{"compound": "RhTiSi", "space_group": "Pnma", "method": "DFT (r2SCAN)", "max. atomic moment [μB]": 0.05, "saturation magnetization [T]": 0.02, "magnitude of the spin polarisation of the Fermi-level density of states [%]": 0.00}